Relaxed structures from a DFT study of an ordered monolayer of the amine C12H27N (R-NH2 → RNH2*, R = dodecyl) on bare Pt(111)

They can include metastable forms, forms that only their symmetry keeps from distorting, and reference structures, such as a clean host or a free molecule. Many lattices were held, and may come from another functional. Learned potentials proposed many of the starting structures, and made any amorphous part.

A slab (12 C, 27 H, 1 N and 12 Pt atoms), relaxed in rev-vdW-DF2 with the first 6 atoms held:
52
Lattice="-4.1634 2.4037 0 0 -4.8075 0 0 0 42" pbc="T T F"
Pt 0 -3.205 1
Pt -1.388 -0.801 1
Pt -2.776 1.603 1
Pt -2.776 -1.603 3.266
Pt 0 -1.603 3.266
Pt -1.388 0.801 3.266
Pt -1.372 -2.395 5.548
Pt -2.753 -0.002 5.544
Pt -4.158 2.397 5.566
Pt -4.108 -0.788 7.847
Pt -2.715 -3.201 7.853
Pt -1.317 -0.796 7.905
N -1.556 -0.823 10.063
H -2.5 -0.409 10.117
H -1.626 -1.823 10.291
H -0.389 -3.945 10.376
C -0.586 -0.096 10.9
H -3.798 1.746 10.865
C -1.06 0.153 12.328
H -2.048 0.656 12.296
H -4.063 -0.445 12.531
H -1.219 -0.804 12.862
C -0.081 -3.778 13.106
H -3.263 -1.885 13.168
H -1.549 -2.922 14.441
C -0.56 -3.415 14.51
H -3.582 0.816 14.653
H -0.724 -4.338 15.098
H -2.773 -0.594 15.34
C -3.758 -0.095 15.257
C -0.08 -2.097 16.648
H -1.068 -1.604 16.563
H -3.11 -2.666 16.768
H -0.251 -3.006 17.257
C -3.281 1.235 17.381
H -2.293 0.741 17.466
H -0.585 -0.264 18.69
C -3.761 1.645 18.772
H -2.626 -1.329 18.89
H -3.931 0.738 19.383
C -2.789 -2.239 19.498
H -1.801 -2.735 19.564
H -0.064 -3.737 20.843
C -3.243 -1.838 20.901
H -2.097 -0.012 21.013
H -3.406 -2.747 21.51
C -2.25 -0.927 21.616
H -1.266 -1.43 21.655
C -2.686 -0.547 23.03
H -3.659 -0.028 23.021
H -1.956 0.119 23.516
H -2.796 -1.443 23.664

A slab (12 C, 27 H, 1 N and 12 Pt atoms), relaxed in rev-vdW-DF2 with the first 6 atoms held:
52
Lattice="-4.1634 2.4037 0 0 -4.8075 0 0 0 42" pbc="T T F"
Pt 0 -3.205 1
Pt -1.388 -0.801 1
Pt -2.776 1.603 1
Pt -2.776 -1.603 3.266
Pt 0 -1.603 3.266
Pt -1.388 0.801 3.266
Pt -1.396 -2.379 5.546
Pt -0.016 -4.792 5.553
Pt -2.771 0.015 5.558
Pt -0.025 -3.149 7.847
Pt -2.812 -3.151 7.856
Pt -1.432 -0.738 7.906
H -0.48 -1.547 10.111
N -1.321 -0.951 10.065
H -2.139 -1.525 10.303
H -0.468 -3.893 10.374
C -1.185 0.253 10.903
H -2.156 0.783 10.881
C -0.717 -0.039 12.325
H -3.945 1.771 12.278
H -3.909 -0.53 12.549
H -1.456 -0.669 12.857
C -0.455 -3.567 13.117
H -1.391 -2.979 13.188
H -3.137 -2.016 14.441
C -4.061 -1.41 14.518
H -3.051 0.492 14.687
H -0.612 -4.427 15.099
C -3.755 -0.124 15.28
H -0.517 -1.925 15.367
H -2.248 -0.967 16.586
C -3.171 -0.361 16.672
H -2.152 -3.268 16.826
H -3.876 -0.971 17.269
C -2.857 0.929 17.424
H -3.78 1.535 17.509
H -1.347 0.099 18.735
C -2.274 0.699 18.818
H -1.264 -2.204 18.973
H -2.976 0.086 19.413
C -1.971 -2.814 19.567
H -2.898 -2.212 19.639
H -0.469 -3.62 20.904
C -1.403 -3.028 20.97
H -0.413 -1.116 21.121
H -2.107 1.166 21.563
C -1.123 -1.725 21.712
H -2.057 -1.134 21.761
C -0.577 -1.933 23.123
H -3.789 -0.09 23.105
H -0.39 -0.974 23.632
H -1.286 -2.508 23.742

A slab (12 C, 27 H, 1 N and 12 Pt atoms), relaxed in rev-vdW-DF2 with the first 6 atoms held:
52
Lattice="-4.1634 2.4037 0 0 -4.8075 0 0 0 42" pbc="T T F"
Pt 0 -3.205 1
Pt -1.388 -0.801 1
Pt -2.776 1.603 1
Pt -2.776 -1.603 3.266
Pt 0 -1.603 3.266
Pt -1.388 0.801 3.266
Pt -1.392 -2.43 5.547
Pt -2.79 -0.025 5.541
Pt -0.012 -0.008 5.57
Pt -0.041 -3.311 7.904
Pt -1.428 -0.887 7.854
Pt -2.803 1.517 7.852
N -4.141 -0.617 10.048
H -3.288 -0.039 10.112
H -0.791 -2.408 10.198
H -3.348 -2.471 10.542
H -0.913 0.114 10.873
C -4.101 -1.775 10.958
C -3.772 -1.395 12.4
H -2.783 -0.895 12.418
H -0.789 -1.984 12.477
H -3.651 -2.324 12.99
H -1.615 -3.414 13.112
C -0.635 -2.898 13.082
H -3.384 0.402 14.445
C -0.212 -2.495 14.494
H -1.353 -0.661 14.594
H -0.059 -3.405 15.106
C -1.19 -1.568 15.208
H -2.178 -2.062 15.285
H -3.885 1.734 16.517
C -0.712 -1.159 16.601
H -1.839 0.681 16.73
H -0.544 -2.067 17.211
C -1.67 -0.229 17.337
H -2.66 -0.719 17.425
H -0.191 -4.143 18.641
C -1.178 0.169 18.727
H -2.31 -2.803 18.874
H -1.003 -0.743 19.329
H -3.129 0.593 19.544
C -2.142 1.088 19.472
H -0.684 -2.833 20.808
C -1.67 -3.333 20.873
H -2.806 -1.503 21.015
H -1.504 0.559 21.472
C -2.65 -2.423 21.608
H -3.636 1.886 21.653
C -2.198 -2.061 23.021
H -1.225 -1.539 23.008
H -2.924 -1.402 23.523
H -2.079 -2.964 23.642

A slab (24 C, 54 H, 2 N and 28 Pt atoms), relaxed in rev-vdW-DF2 with the first 14 atoms held:
108
Lattice="-9.7146 -2.4037 0 0 -4.8075 0 0 0 42" pbc="T T F"
Pt -6.939 -5.609 1
Pt -4.163 -5.609 1
Pt -8.327 -3.205 1
Pt -5.551 -3.205 1
Pt -2.776 -3.205 1
Pt 0 -3.205 1
Pt -1.388 -0.801 1
Pt -8.327 -6.41 3.266
Pt -6.939 -4.006 3.266
Pt -4.163 -4.006 3.266
Pt -1.388 -4.006 3.266
Pt -5.551 -1.603 3.266
Pt -2.776 -1.603 3.266
Pt 0 -1.603 3.266
Pt -5.563 -4.835 5.525
Pt -6.954 -2.426 5.543
Pt -4.166 -2.436 5.534
Pt -1.396 -2.434 5.547
Pt -8.34 -4.812 5.589
Pt -2.778 -4.82 5.572
Pt -9.71 -2.432 5.56
Pt -4.215 -5.697 7.83
Pt -5.584 -3.293 7.843
Pt -6.945 -5.695 7.855
Pt -8.356 -3.332 7.949
Pt -2.814 -3.319 7.892
Pt -0.03 -3.303 7.871
Pt -1.405 -0.891 7.857
N -2.812 -2.967 10.006
H -2.065 -2.257 10.036
H -7.469 -2.211 10.005
N -8.194 -2.943 10.097
H -3.71 -2.486 10.158
H -9.081 -2.471 10.312
H -1.911 -4.785 10.515
H -4.359 -5.227 10.58
H -7.126 -4.654 10.676
H -9.46 -5.339 10.969
C -2.591 -4.047 10.986
C -7.83 -3.934 11.134
C -3.882 -4.707 11.438
C -9.046 -4.641 11.723
H -4.601 -3.926 11.757
H -2.082 -3.622 11.868
H -0.128 -1.49 11.916
H -7.292 -3.408 11.95
H -2.933 -1.656 12.284
H -5.447 -1.982 12.487
C -3.607 -5.648 12.609
H -7.867 -6.052 12.882
C -8.703 -5.344 13.042
H -0.452 -4.534 13.046
C -4.854 -1.44 13.25
H -3.044 -5.102 13.39
H -5.505 -5.43 13.615
C -0.161 -3.68 13.686
H -1.044 -3.01 13.719
H -8.323 -4.585 13.755
H -3.905 -3.221 14.024
C -4.506 -2.375 14.407
H -6.39 -3.441 14.454
H -1.178 -1.113 15
C -9.598 -6.597 15.1
H -8.666 -2.388 15.102
H -3.848 -1.839 15.119
C -5.718 -2.913 15.161
H -1.973 -4.462 15.605
H -6.306 -2.065 15.562
C -1.029 -5.041 15.656
H -9.411 -5.737 15.772
H -4.776 -4.717 15.898
C -5.342 -3.856 16.304
H -7.247 -4.879 16.403
H -2.019 -2.497 16.938
H -4.647 -3.336 16.992
C -6.547 -4.364 17.092
C -0.81 -0.71 17.092
H -9.56 -3.654 17.158
H -7.107 -3.499 17.499
H -2.899 -1.08 17.528
C -1.931 -1.615 17.604
H -5.628 -6.18 17.829
H -0.712 -4.639 17.76
C -6.175 -5.306 18.236
H -8.093 -6.303 18.359
H -5.465 -4.795 18.914
H -2.92 -3.885 18.898
C -7.383 -5.789 19.038
C -1.724 -2.086 19.043
H -0.754 -2.616 19.12
H -7.928 -4.913 19.438
H -3.811 -2.469 19.468
C -2.84 -2.996 19.555
H -1.64 -1.204 19.707
H -6.479 -2.794 19.792
C -7.021 -1.917 20.192
H -8.964 -2.9 20.331
H -6.312 -6.211 20.868
H -3.869 -5.249 20.883
C -2.639 -3.451 21.001
C -8.243 -2.38 20.984
H -1.675 -3.986 21.082
H -8.766 -6.329 21.438
C -3.771 -4.345 21.507
H -4.738 -3.815 21.477
H -2.548 -2.562 21.652
H -7.967 -3.071 21.796
H -3.6 -4.671 22.544

A slab (24 C, 54 H, 2 N and 28 Pt atoms), relaxed in rev-vdW-DF2 with the first 14 atoms held:
108
Lattice="-9.7146 -2.4037 0 0 -4.8075 0 0 0 42" pbc="T T F"
Pt -6.939 -5.609 1
Pt -4.163 -5.609 1
Pt -8.327 -3.205 1
Pt -5.551 -3.205 1
Pt -2.776 -3.205 1
Pt 0 -3.205 1
Pt -1.388 -0.801 1
Pt -8.327 -6.41 3.266
Pt -6.939 -4.006 3.266
Pt -4.163 -4.006 3.266
Pt -1.388 -4.006 3.266
Pt -5.551 -1.603 3.266
Pt -2.776 -1.603 3.266
Pt 0 -1.603 3.266
Pt -5.567 -4.833 5.524
Pt -6.957 -2.424 5.544
Pt -4.17 -2.433 5.534
Pt -1.398 -2.43 5.545
Pt -8.341 -4.807 5.592
Pt -2.781 -4.818 5.57
Pt -9.712 -2.427 5.557
Pt -4.219 -5.691 7.826
Pt -5.589 -3.289 7.844
Pt -6.948 -5.691 7.858
Pt -2.818 -3.312 7.888
Pt -0.033 -3.297 7.869
Pt -1.408 -0.884 7.854
Pt -8.36 -3.326 7.952
N -2.823 -2.958 10
H -2.072 -2.251 10.035
H -7.482 -2.204 10.011
N -8.206 -2.936 10.103
H -3.719 -2.473 10.147
H -9.093 -2.466 10.32
H -4.355 -5.244 10.549
H -1.916 -4.769 10.522
H -7.151 -4.659 10.667
H -9.501 -5.298 10.973
C -2.61 -4.038 10.981
C -7.84 -3.933 11.135
C -3.901 -4.713 11.413
C -9.058 -4.626 11.736
H -4.637 -3.941 11.712
H -2.122 -3.607 11.873
H -7.286 -3.417 11.946
H -0.12 -1.463 11.964
H -2.937 -1.641 12.283
H -5.449 -2.011 12.454
C -3.63 -5.643 12.593
H -7.914 -6.117 12.829
C -8.709 -5.373 13.029
H -0.541 -4.48 13.04
C -4.876 -1.452 13.22
H -3.088 -5.083 13.379
H -5.547 -5.451 13.57
H -8.27 -4.65 13.746
C -0.185 -3.662 13.692
H -1.027 -2.946 13.773
H -3.912 -3.214 14.022
H -6.402 -3.456 14.426
C -4.528 -2.372 14.39
H -8.722 -2.496 15.028
H -1.304 -1.06 14.998
C -9.605 -6.638 15.08
C -5.743 -2.916 15.135
H -3.885 -1.821 15.104
H -6.343 -2.069 15.521
C -1.073 -5.012 15.662
H -1.977 -4.369 15.654
H -9.33 -5.813 15.768
H -4.797 -4.706 15.902
C -5.373 -3.843 16.292
H -7.27 -4.88 16.381
H -4.69 -3.311 16.982
H -2.134 -2.444 16.954
C -6.585 -4.349 17.071
H -9.615 -3.717 17.104
C -0.834 -0.719 17.081
H -7.157 -3.481 17.456
C -1.984 -1.571 17.62
H -2.927 -0.989 17.576
H -5.669 -6.15 17.849
H -0.665 -4.667 17.759
C -6.222 -5.271 18.235
H -8.139 -6.269 18.352
H -5.522 -4.745 18.912
H -3.009 -3.82 18.931
C -7.438 -5.744 19.031
H -0.803 -2.622 19.097
C -1.756 -2.059 19.051
H -7.989 -4.863 19.413
H -3.843 -2.378 19.527
C -2.887 -2.935 19.588
H -1.624 -1.184 19.717
H -6.539 -2.737 19.818
C -7.086 -1.855 20.202
H -9.028 -2.841 20.336
H -6.383 -6.138 20.876
H -3.946 -5.163 20.93
C -2.663 -3.401 21.027
C -8.314 -2.311 20.989
H -1.712 -3.963 21.081
H -8.844 -6.257 21.429
C -3.805 -4.267 21.558
H -4.757 -3.71 21.559
H -2.531 -2.517 21.678
H -8.043 -2.992 21.811
H -3.615 -4.606 22.588

A slab (24 C, 54 H, 2 N and 28 Pt atoms), relaxed in rev-vdW-DF2 with the first 14 atoms held:
108
Lattice="-9.7146 -2.4037 0 0 -4.8075 0 0 0 42" pbc="T T F"
Pt -6.939 -5.609 1
Pt -4.163 -5.609 1
Pt -8.327 -3.205 1
Pt -5.551 -3.205 1
Pt -2.776 -3.205 1
Pt 0 -3.205 1
Pt -1.388 -0.801 1
Pt -8.327 -6.41 3.266
Pt -6.939 -4.006 3.266
Pt -4.163 -4.006 3.266
Pt -1.388 -4.006 3.266
Pt -5.551 -1.603 3.266
Pt -2.776 -1.603 3.266
Pt 0 -1.603 3.266
Pt -2.782 -4.779 5.529
Pt -4.179 -2.379 5.548
Pt -8.347 -4.784 5.557
Pt -5.564 -4.775 5.552
Pt -0.003 -4.778 5.553
Pt -6.936 -2.381 5.564
Pt -1.382 -2.385 5.555
Pt -4.164 -5.545 7.842
Pt -1.438 -0.738 7.841
Pt -6.973 -5.541 7.853
Pt -8.344 -3.144 7.861
Pt -5.564 -3.131 7.905
Pt -2.803 -3.147 7.861
Pt -0.043 -3.125 7.917
H -8.901 -6.493 10.081
N -0.018 -3.479 10.057
N -5.566 -3.288 10.062
H -0.847 -4.078 10.175
H -6.384 -3.9 10.189
H -6.286 -6.153 10.266
H -4.717 -3.829 10.273
H -1.778 -1.357 10.566
H -9.026 -4.013 10.669
C -5.682 -2.054 10.869
H -4.671 -1.617 10.956
C -9.672 -4.815 11.075
C -1.329 -1.865 11.445
H -2.005 -2.711 11.687
H -9.191 -5.218 11.989
H -7.33 -2.766 12.046
C -6.346 -2.285 12.221
H -7.001 -5.044 12.299
H -0.575 -4.881 12.407
H -3.095 -4.673 12.413
C -1.222 -0.939 12.657
H -5.761 -2.996 12.832
C -6.562 -5.789 12.987
C -2.554 -5.236 13.202
H -5.586 -5.374 13.301
H -0.694 -1.472 13.474
H -3.199 -1.292 13.458
H -8.438 -6.383 13.884
C -7.474 -5.939 14.204
H -8.174 -3.898 14.207
H -1.734 -3.481 14.163
H -4.247 -3.298 14.338
C -2.359 -4.354 14.436
C -7.745 -4.621 14.925
H -7.034 -1.856 14.913
C -3.654 -3.866 15.081
H -1.773 -4.918 15.189
H -6.784 -4.183 15.259
H -4.275 -4.738 15.367
H -9.648 -5.186 15.791
H -2.796 -2.116 16.024
C -8.68 -4.761 16.126
H -9.387 -2.72 16.165
H -5.303 -1.936 16.231
C -3.416 -2.989 16.311
H -8.257 -5.497 16.833
C -8.93 -3.447 16.861
C -4.704 -2.502 16.971
H -2.815 -3.555 17.051
H -7.957 -3.009 17.16
H -5.323 -3.376 17.258
H -1.078 -1.618 17.807
H -3.849 -5.559 17.916
H -6.354 -5.374 18.125
C -0.098 -1.193 18.1
H -0.809 -3.963 18.17
C -4.467 -1.627 18.201
C -0.32 -4.688 18.848
H -9.355 -4.333 18.784
C -5.758 -5.95 18.862
H -3.867 -2.192 18.942
H -9.051 -6.649 19.102
H -6.38 -2.017 19.136
H -4.898 -4.217 19.825
H -2.129 -5.285 19.88
C -5.521 -5.09 20.103
C -1.152 -4.825 20.124
H -7.425 -4.022 20.054
H -1.871 -2.794 20.125
H -4.924 -5.668 20.834
C -6.816 -4.612 20.76
C -1.388 -3.493 20.831
H -0.65 -0.716 20.819
H -7.43 -5.467 21.092
H -0.41 -3.041 21.082
H -6.617 -3.981 21.641
H -3.236 -4.015 21.865
C -2.237 -3.611 22.095
H -2.374 -2.632 22.581
H -1.767 -4.286 22.829

A slab (12 C, 27 H, 1 N and 16 Pt atoms), relaxed in rev-vdW-DF2 with the first 8 atoms held:
56
Lattice="-5.5512 0 0 0 -4.8075 0 0 0 42" pbc="T T F"
Pt -2.776 -3.205 1
Pt 0 -3.205 1
Pt -4.163 -0.801 1
Pt -1.388 -0.801 1
Pt -4.163 -4.006 3.266
Pt -1.388 -4.006 3.266
Pt -2.776 -1.603 3.266
Pt 0 -1.603 3.266
Pt -4.151 -2.448 5.545
Pt -5.542 -0.046 5.53
Pt -1.387 -2.452 5.552
Pt -2.764 -0.023 5.598
Pt -5.525 -3.317 7.855
Pt -2.741 -3.346 7.945
Pt -4.161 -0.911 7.853
Pt -1.341 -0.92 7.858
N -2.899 -3.002 10.063
H -3.801 -2.499 10.064
H -2.157 -2.313 10.247
H -1.045 -0.264 10.488
H -3.518 -0.102 10.646
C -2.892 -4.097 11.056
C -1.486 -4.581 11.383
H -0.839 -3.705 11.595
H -3.378 -3.733 11.984
H -5.162 -1.712 12.183
H -2.128 -1.587 12.397
C -1.487 -0.705 12.596
C -0.097 -1.176 13.024
H -5.011 -0.293 13.227
H -1.966 -0.188 13.453
H -3.761 -3.018 13.96
H -0.741 -2.973 14.048
C -0.135 -2.071 14.263
C -4.307 -2.493 14.769
H -3.706 -1.592 14.999
H -0.671 -1.54 15.075
H -2.458 -4.368 15.683
H -4.979 -4.29 15.774
C -4.365 -3.396 16.001
C -2.989 -3.837 16.498
H -2.374 -2.943 16.722
H -4.899 -2.867 16.816
H -1.147 -0.919 17.407
H -3.667 -0.819 17.511
C -3.046 -4.737 17.733
C -1.669 -0.379 18.223
H -1.048 -4.296 18.439
H -3.569 -4.203 18.55
H -5.343 -2.243 19.167
H -2.334 -2.166 19.244
C -1.724 -1.27 19.464
C -0.338 -1.694 19.953
H -5.28 -0.816 20.223
H -2.254 -0.734 20.273
H -0.4 -2.347 20.837

A slab (12 C, 27 H, 1 N and 16 Pt atoms), relaxed in rev-vdW-DF2 with the first 8 atoms held:
56
Lattice="2.7756 4.8075 0 -2.7756 4.8075 0 0 0 42" pbc="T T F"
Pt 0 1.603 1
Pt -1.388 4.006 1
Pt 1.388 4.006 1
Pt 0 6.41 1
Pt 0 3.205 3.266
Pt -1.388 5.609 3.266
Pt 1.388 5.609 3.266
Pt 0 8.012 3.266
Pt -1.359 7.21 5.544
Pt -1.374 2.394 5.563
Pt -2.743 4.803 5.557
Pt 0.029 4.813 5.557
Pt 0.075 1.594 7.846
Pt -1.314 4.004 7.871
Pt 1.461 3.999 7.862
Pt 0.096 6.402 7.925
N -0.225 6.439 10.061
H -1.066 7.035 10.072
H -0.523 5.477 10.276
H -1.456 2.965 10.519
H 2.351 5.514 10.537
C 0.795 6.932 11.012
C 1.782 5.852 11.428
H 1.225 4.968 11.801
H 0.279 7.326 11.909
H 0.532 2.41 12.141
H -1.253 4.897 12.308
C -0.064 1.558 12.53
C -1.9 5.307 13.108
H -0.674 1.977 13.355
H -2.501 4.45 13.472
H -0.46 6.716 13.905
H 0.588 4.417 14.007
C -1.033 5.833 14.252
C -0.063 4.796 14.818
H -1.688 6.204 15.064
H -0.635 3.919 15.181
H 1.369 6.223 15.592
H -0.332 8.75 15.721
C 0.803 5.34 15.954
C 1.781 4.314 16.528
H 0.15 5.717 16.765
H 1.214 3.43 16.882
H 0.416 0.944 17.319
H -1.271 3.476 17.445
C 2.631 4.863 17.673
C -1.938 3.844 18.25
H 1.968 5.229 18.48
H 0.277 7.764 18.606
H -0.531 5.282 19.044
H 0.572 2.996 19.187
C -1.091 4.395 19.398
C -0.115 3.365 19.966
H -1.759 4.76 20.2
H -0.654 2.491 20.37
H 0.495 3.786 20.781

A slab (12 C, 27 H, 1 N and 16 Pt atoms), relaxed in rev-vdW-DF2 with the first 8 atoms held:
56
Lattice="-5.5512 0 0 0 -4.8075 0 0 0 42" pbc="T T F"
Pt -2.776 -3.205 1
Pt 0 -3.205 1
Pt -4.163 -0.801 1
Pt -1.388 -0.801 1
Pt -4.163 -4.006 3.266
Pt -1.388 -4.006 3.266
Pt -2.776 -1.603 3.266
Pt 0 -1.603 3.266
Pt -2.796 -0.01 5.533
Pt -4.187 -2.419 5.551
Pt -1.389 -2.427 5.574
Pt -0.022 -0.011 5.564
Pt -4.199 -0.809 7.847
Pt -2.843 -3.212 7.861
Pt -0.081 -3.188 7.942
Pt -1.471 -0.797 7.858
H -4.514 -3.973 10.059
N -5.43 -3.497 10.062
H -0.6 -4.203 10.261
H -1.761 -1.442 10.467
H -4.841 -1.578 10.632
C -5.459 -2.396 11.047
C -1.321 -1.929 11.364
H -1.961 -2.811 11.57
H -4.971 -2.746 11.98
H -3.215 -0.001 12.161
H -0.701 -0.113 12.387
C -1.336 -1 12.579
C -2.731 -0.539 13.002
H -3.364 -1.426 13.199
H -0.858 -1.515 13.437
H -4.616 -3.491 13.93
H -2.089 -3.556 14.04
C -2.702 -4.456 14.245
C -4.083 -4.029 14.739
H -4.694 -0.12 14.952
H -2.177 -0.187 15.06
H -0.371 -2.139 15.647
H -3.404 -2.251 15.772
C -4.032 -3.14 15.981
C -5.41 -2.687 16.464
H -0.488 -3.576 16.668
H -3.517 -3.684 16.797
H -1.68 -0.772 17.37
H -4.72 -0.921 17.507
C -5.358 -1.803 17.709
C -1.184 -1.338 18.184
H -1.826 -2.22 18.37
H -4.856 -2.355 18.529
H -3.032 -4.245 19.122
H -0.497 -4.397 19.257
C -1.136 -0.473 19.444
C -2.521 -0.02 19.908
H -3.163 -0.886 20.143
H -0.641 -1.04 20.254
H -2.464 -4.197 20.809
